Calculated properties

Crystal	Method	Remark	Result
Ir(110) (Fm-3m) on a GaN(110) (F-43m) substrate	r2SCAN+rVV10	this method failed a lab check: work of separation	work of separation W_sep 2.88 J/m2
I4/mcm W5Si3(110) on P-3m1 ZrSe2(0001)	r2SCAN+rVV10	this method failed a lab check: work of separation	work of separation W_sep 1.04 J/m2
Ti9Se2(010) (Pbam) on an Ir2P(111) (Fm-3m) substrate	r2SCAN+rVV10	-	work of separation W_sep 3.23 J/m2; shortest nearest-neighbour distance across the interface 2.38 angstrom; contact potential difference (CPD) -1.03 eV
V2AlC(10-10) (P6_3/mmc) on a CuScS2(11-20) (P3m1) substrate	r2SCAN+rVV10	this method failed a lab check: work of separation	work of separation W_sep 1.19 J/m2
V(110)/MoN-terminated MoN(11−20) (δ-MoN type)	r2SCAN+rVV10	this method failed its lab check	work of separation W_sep 5.16 J/m2; min(W_sep, 2γ_metal) 5.16 J/m2; contact angle θ 40 deg
Ca2V2O7(101) (P-1) on a Ta2O5(111) (C2/c) substrate	r2SCAN+rVV10	-	work of separation W_sep 1.12 J/m2; shortest nearest-neighbour distance across the interface 2.10 angstrom; interfacial dipole shift -1.09 eV
Co(100) (Fm-3m) on a Ti9Se2(010) (Pbam) substrate	r2SCAN+rVV10	-	work of separation W_sep 3.21 J/m2; shortest nearest-neighbour distance across the interface 2.42 angstrom
Cu(001) on PbWO4(001) (scheelite structure)	r2SCAN+rVV10	this method failed a lab check: a work of adhesion's change between two substrates	work of separation W_sep 0.88 J/m2; min(W_sep, 2γ_metal) 0.88 J/m2; contact angle θ 124 deg
P21/m Pt6Si5(001) on P6/mmm YGa2(0001)	r2SCAN+rVV10	-	work of separation W_sep 3.43 J/m2; shortest nearest-neighbour distance across the interface 2.76 angstrom; contact potential difference (CPD) 1.40 eV
R-3m YOF(0001) on C2/c GdNbO4(22-1)	r2SCAN+rVV10	-	work of separation W_sep 1.88 J/m2; shortest nearest-neighbour distance across the interface 2.27 angstrom; interfacial dipole shift -0.44 eV
HfO2(111) (Fm-3m) on a Ca5P3O12F(0001) (P6_3/m) substrate	r2SCAN+rVV10	-	work of separation W_sep 0.79 J/m2; shortest nearest-neighbour distance across the interface 2.16 angstrom; interfacial dipole shift 1.53 eV
Cu2CdGeTe4(001) (I-42m) on a SiSe2(010) (Ibam) substrate	r2SCAN+rVV10	-	work of separation W_sep 0.39 J/m2; shortest nearest-neighbour distance across the interface 2.54 angstrom; interfacial dipole shift 0.65 eV